| Formula | Space group | Case | Functional | Remark | Surface energy σ [J m⁻²] |
|---|---|---|---|---|---|
| TlLaCu6Al8O24 | Pm-3 | (210) surface | r2SCAN | may be polar | 1.64 |
| SrLaZnNbO6 | P21 | (101) surface | r2SCAN | - | 1.17 |
| Mg3Zn16AlO21H20F19 (011) surface | P1, No. 1 | - | r2SCAN | perhaps lowered by a distortion | 0.71 |
| MgS (magnesium monosulfide) | P4/m, No. 83 | (001) slab | r2SCAN | - | 0.65 |